First-principles data

r2SCAN+rVV10//rev-vdW-DF2 run on H loss from cyclo[C(CC)CHCHCCHCH]* to the surface, giving cyclo[C(CC)CCHCCHCH]* + H*, on Ru(10-11) (remark: the same calculation in rev-vdW-DF2 missed its lab check) finished: barrier height from the adsorbed reactant to the transition state = 0.82 eV
r2SCAN+rVV10//rev-vdW-DF2 run on SiH2Cl(a) → SiH2(a) + Cl(a) on the Mo(110) facet (remark: the same calculation in rev-vdW-DF2 missed its lab check; the saddle is mainly another motion than the bond's breaking) finished: barrier height from the adsorbed reactant to the transition state = 0.52 eV